crystal & case & method & remark & E(q = 0, R$_{eq}$ of q = -1) − E(q = 0, R$_{eq}$ of q = 0) [eV] & Huang–Rhys factor on the q = 0 potential energy surface, starting from the q = -1 structure & effective vibrational energy ħΩ of the charge 0 state along the 0/-1 configuration coordinate [meV] & E(q = -1, R$_{eq}$ of q = 0) − E(q = -1, R$_{eq}$ of q = -1) [eV] & Huang–Rhys factor on the q = -1 potential energy surface, starting from the q = 0 structure & effective vibrational energy ħΩ of the charge -1 state along the 0/-1 configuration coordinate [meV] \\
\hline
Si & In-C pair (In$_{Si}$–C$_{i}$), spin magnetic moments of 1 and 0 μB in charge states 0 and -1, respectively & HSE & such values missed their lab check & 0.10 & 3.4 & 29 & 0.10 & 3.4 & 30 \\